First-principles data

substitutional Mn on the Al site at the Σ5 (310)[001] symmetric tilt grain boundary in L1₂-ordered Al3Sc (substitutional at the most open Al site, one solute per 1.06 nm²) was studied in r²SCAN (remark: not checked against measurements), where its segregation energy from a substitutional site in bulk Al3Sc (negative if bound) equals -0.06 eV.